crystal	space group	theory	result
Br₃Cl₂F₃	P1, triclinic	r2SCAN+rVV10	calculated Kane parameter E_p for the transition across the lowest direct bandgap 0.02 eV
Ag2PdI4	Cmce	r2SCAN+rVV10	theoretical density 6.41 g/cm^3; energy above the convex hull of competing phases 24 meV per atom; cohesion energy 2.62 eV/atom
LiTbW2O8	P2	r2SCAN, of the electrons alone, at long wavelengths	refractive index (RI) 2.025; refractive index anisotropy (Δn) 0.110
zirconium nitride (Zr₃N)	P6₃22, hexagonal	r²SCAN	calculated band gap 0.00 eV